First-principles data

crystal, space group, method, remark, ΔH_f [eV atom⁻¹], experiment
NiIrSi, "P4/nmm, no. 129", RPA@r2SCAN, -, -0.41, -
Cd₆MgS₃Se₄, "R3m, no. 160", r²SCAN, -, -0.79, -
MoNbHfS₆, "R3, no. 146", mBEEF, not the ground state; doubtful: it includes the strain energy of another functional's geometry, -1.06, -
GaK₃P₂, "C2/c, no. 15", r²SCAN, -, -0.50, -
CdI2-type SiS₂, -, HSE06+D3(BJ), doubtful: it includes the strain energy of another functional's geometry, -0.79, SiS2 (Ibam): formation enthalpy = -0.8658 eV/atom (298 K)
Ag₆Si₂O₇, "C2/m, no. 12", MACE-MPA-0 (machine-learned potential), -, -1.26, -
Sc2Co3Ga, R-3m, GGA-PBEsol, -, -0.45, -
Bi₂Cu₂YTe₂O₄, "I4/mmm, no. 139", r2SCAN+D3(BJ), -, -1.53, -
Sn2TiSe3Te3, P3m1, HSE, doubtful: it includes the strain energy of another functional's geometry, -0.47, -
FeCaAs₂O₆, "R3, no. 146", GGA-PBEsol, -, -1.50, -
Bi₂AsS₂, "C2/m, no. 12", MACE-MPA-0 (machine-learned potential), -, -0.23, -
CdPb₂STe₂, "I4/mmm, no. 139", GGA-PBEsol, -, -0.33, -
ScY₆BN₈, "P2/m, no. 10", optB88-vdW, doubtful: it includes the strain energy of another functional's geometry, -1.68, -
UK₂O₄, "Cmmm, no. 65", GGA-PBEsol, -, -2.67, "UK2O4 (I4/mmm): formation enthalpy = -1920.7 kJ/mol (298.15 K, solution calorimetry)"
TaW2AlC2, P63/mmc, r²SCAN, -, -0.23, -
Ni₄W, "I4/m, no. 87", r2SCAN+rVV10, -, -0.07, -